Calculated properties

When a free-standing (001) slab of polar orthorhombic (Pca21) ZrO$_2$ with 6 cation layers (polar axis c, 1×2 cell, with 1 × (O²⁻ added on the positive face and O²⁻ taken off on the negative face) per 53 Å² cell) is calculated with r²SCAN+rVV10 (remark: not checked against measurements; it may have no barrier to the lower form; rough, as the bare film leaves this phase; only metastable), the formation energy per surface charge pair, referenced to the bare film (negative values are favorable) is 2.571 eV.